According to PBE+D3(BJ), the Ag-Li-Zn compound Ag4LiZn3 (No. 229) (remark: doubtful: it includes the strain energy of another functional's geometry) has an enthalpy of mixing ΔH_mix from the Pm-3m end members AgZn and AgLi of -30.97 meV atom⁻¹.

According to LDA, Ag4Li3Zn (Im-3m) (remark: doubtful: it includes the strain energy of another functional's geometry) has an enthalpy of mixing ΔH_mix from the Pm-3m end members AgZn and AgLi of -35.04 meV atom⁻¹.